Simulation summary

crystal & symmetry & method & result \\
\hline
NiPS4 & C2/m & rVV10 & DOS within ~0.4 eV of EF 0.387 states/eV per atom; spin polarization P close to the Fermi level 38.46 %; largest on-site spin moment 0.579 μ_B \\
Pt2Pd6SiGe7 & Cm, #8 & DFT (r2SCAN) & formation energy from the elements -0.5 eV per atom \\